Computed values

| Crystal | Symmetry | Functional | Result |
|---|---|---|---|
| Sr₃MnTiO₇ | I4mm, #107 | r²SCAN+U | rms displacement of Sr along c at 298 K 0.066 Å; u_rms,⊥c(Sr, 298 K) 0.076 Å; rms displacement of Mn along c at 298 K 0.052 Å; u_rms,⊥c(Mn, 298 K) 0.054 Å; rms displacement of Ti along c at 298 K 0.069 Å; u_rms,⊥c(Ti, 298 K) 0.054 Å |
| BiNiIn₂O₆ | R3, #146 | r²SCAN+U | rms displacement of Bi along c at 298 K 0.081 Å; u_rms,⊥c(Bi, 298 K) 0.068 Å; rms displacement of Ni along c at 298 K 0.076 Å; u_rms,⊥c(Ni, 298 K) 0.073 Å; rms displacement of In along c at 298 K 0.077 Å; u_rms,⊥c(In, 298 K) 0.068 Å |
| RhPTe | Pbca, #61 | r²SCAN | Te rms displacement from equilibrium along a, ⟨u_a²⟩^(1/2), at 298 K 0.059 Å; RMS atomic displacement (Te, b axis, 298 K) 0.060 Å; rms displacement of Te along c at 298 K 0.063 Å |
| SrZr(PO₄)₂ | P-1, #2 | r²SCAN | P rms displacement from equilibrium along a, ⟨u_a²⟩^(1/2), at 298 K 0.065 Å; RMS atomic displacement (P, b axis, 298 K) 0.073 Å; rms displacement of P along c at 298 K 0.076 Å; O rms displacement from equilibrium along a, ⟨u_a²⟩^(1/2), at 298 K 0.097 Å; RMS atomic displacement (O, b axis, 298 K) 0.097 Å; rms displacement of O along c at 298 K 0.101 Å |
| MgIn2SnO6 | R3 | r²SCAN | rms displacement of O along c at 298 K 0.077 Å; u_rms,⊥c(O, 298 K) 0.071 Å |
| DyBi2O4I | P4/mmm | r²SCAN | rms displacement of Dy along c at 298 K 0.089 Å; u_rms,⊥c(Dy, 298 K) 0.071 Å; rms displacement of Bi along c at 298 K 0.078 Å; u_rms,⊥c(Bi, 298 K) 0.074 Å; rms displacement of O along c at 298 K 0.095 Å; u_rms,⊥c(O, 298 K) 0.080 Å |
| LaPtSbO₆ | P312, #149 | r²SCAN | rms displacement of La along c at 298 K 0.066 Å; u_rms,⊥c(La, 298 K) 0.081 Å; rms displacement of Pt along c at 298 K 0.068 Å; u_rms,⊥c(Pt, 298 K) 0.055 Å; rms displacement of Sb along c at 298 K 0.070 Å; u_rms,⊥c(Sb, 298 K) 0.058 Å |
| CsVOF₃ | Pbam, #55 | r²SCAN+U | Cs rms displacement from equilibrium along a, ⟨u_a²⟩^(1/2), at 298 K 0.159 Å; RMS atomic displacement (Cs, b axis, 298 K) 0.152 Å; rms displacement of Cs along c at 298 K 0.120 Å; V rms displacement from equilibrium along a, ⟨u_a²⟩^(1/2), at 298 K 0.100 Å; RMS atomic displacement (V, b axis, 298 K) 0.115 Å; rms displacement of V along c at 298 K 0.078 Å |
| SrZnVF₆ | P312, #149 | r²SCAN+U | rms displacement of Sr along c at 298 K 0.085 Å; u_rms,⊥c(Sr, 298 K) 0.103 Å; rms displacement of Zn along c at 298 K 0.113 Å; u_rms,⊥c(Zn, 298 K) 0.093 Å; rms displacement of V along c at 298 K 0.105 Å; u_rms,⊥c(V, 298 K) 0.088 Å |
| Ti2Ni2SnSb | I-42d | r²SCAN | rms displacement of Sb along c at 298 K 0.067 Å; u_rms,⊥c(Sb, 298 K) 0.067 Å |
| Sr2LaRuO6 | P21/c | r²SCAN | Sr rms displacement from equilibrium along a, ⟨u_a²⟩^(1/2), at 298 K 0.094 Å; RMS atomic displacement (Sr, b axis, 298 K) 0.090 Å; rms displacement of Sr along c at 298 K 0.096 Å; La rms displacement from equilibrium along a, ⟨u_a²⟩^(1/2), at 298 K 0.077 Å; RMS atomic displacement (La, b axis, 298 K) 0.073 Å; rms displacement of La along c at 298 K 0.080 Å |
| MnTiO3 | Cmcm | r²SCAN+U | Mn rms displacement from equilibrium along a, ⟨u_a²⟩^(1/2), at 298 K 0.089 Å; RMS atomic displacement (Mn, b axis, 298 K) 0.094 Å; rms displacement of Mn along c at 298 K 0.094 Å; Ti rms displacement from equilibrium along a, ⟨u_a²⟩^(1/2), at 298 K 0.084 Å; RMS atomic displacement (Ti, b axis, 298 K) 0.090 Å; rms displacement of Ti along c at 298 K 0.075 Å |